DFT results

Formula	Symmetry	Functional	Remark	Result
ordered HfS$_{1.25}$Te$_{0.25}$Se$_{0.5}$	#8	DFT-PBEsol	-	average volume per atom 23.8 Å³ per atom
NbMoNi$_6$	#187	WC	doubtful: it includes the strain energy of another functional's geometry	formation energy per atom -0.20 eV atom⁻¹